Calculations on a nitrogen dangling bond with two Si neighbours and one Ga neighbour plus an added H atom, near the interface of Si$_{3}$N$_{4}$ grown on the polar faces of GaN (Ga-face (0001) GaN/a-Si$_{3}$N$_{4}$ interface 1, 1.1 Å into the Si$_{3}$N$_{4}$) with DFT (r2SCAN) (remark: one site in one model; shallow levels aren't counted; a lower structure may be missing; a form with H as a separate proton is probably lower) yield a stable charge state q for E$_{F}$ anywhere in the GaN band gap of 0.00 e.